Simulation summary

| crystal | functional | remark | result |
|---|---|---|---|
| Ge-substituted Al(111) (one host atom replaced in the top layer) | rev-vdW-DF2 | - | height h of Ge above the top atoms of the bare surface 0.02 Å; off-site displacement of Ge 0.02 Å; minimum Ge–Al interatomic distance 2.86 Å; AIM atomic charge q_Ge -0.79 e; maximum displacement of the host atoms 0.06 Å |
| Rh/Rh(100), single adatom | GGA-PBEsol | the same calculation in r2SCAN+rVV10 missed its lab check on barriers | lowest hopping diffusion barrier 1.012 eV; activation energy for adatom exchange with a surface atom 1.326 eV |